{"formula": "Co(H3PO4)2(H2PO4)2", "sg": "P-1", "xc": "r2SCAN+U+rVV10", "per-atom electron population of the occupied Co(3d) states": 7.2, "occupied Co 3d band centre relative to the VBM [eV]": -2.09, "per-atom electron population of the occupied H(1s) states": 0.4, "occupied H 1s band centre relative to the VBM [eV]": -8.41, "per-atom electron population of the occupied P(3p) states": 1.1, "occupied P 3p band centre relative to the VBM [eV]": -6.44}
{"formula": "LaNiGe2", "sg": "Cmcm", "xc": "r2SCAN", "per-atom electron population of the occupied Ge(4s) states": 1.4, "band center ε_4s − E_F of occupied Ge states [eV]": -8.76, "per-atom electron population of the occupied Ge(4p) states": 2.8, "band center ε_4p − E_F of occupied Ge states [eV]": -3.05}
{"formula": "Ca2FeRhO6", "sg": "P-1", "xc": "r2SCAN+U", "per-atom electron population of the occupied Fe(3d) states": 5.7, "band center ε_3d − E_F of occupied Fe states [eV]": -6.05, "per-atom electron population of the occupied Rh(4d) states": 6.7, "band center ε_4d − E_F of occupied Rh states [eV]": -4.29, "per-atom electron population of the occupied O(2p) states": 5.1, "band center ε_2p − E_F of occupied O states [eV]": -3.12}
{"formula": "EuCrF6", "sg": "Fm-3m", "xc": "r2SCAN+U", "per-atom electron population of the occupied F(2p) states": 5.6, "occupied F 2p band centre relative to the VBM [eV]": -3.50}